formula & space group & system & functional & remark & formation energy [eV] \\
\hline
tetragonal InZr₂Mg & No. 139 & neutral interstitial hydrogen atom, 32-atom host supercell, chemical potentials taken from the elemental phases & HSE06 & doubtful: it includes the strain energy of another functional's geometry & -0.73 \\